First-principles data

Q: What does r2SCAN+rVV10 give for P-4m2 AlGaAs2(112) [zincblende (110)] on Ia-3 La2O3(110)?
A: The work of separation is 1.62 J/m², the shortest distance across is 1.76 Å and the interface dipole is 3.24 eV.

Task: estimate the r2SCAN+rVV10 result for cubic Rb₃AuO(110) on a monoclinic Ga₂Se₃(010) substrate.
Answer: work of separation 1.03 J/m², shortest distance across 1.75 Å and interface dipole -2.45 eV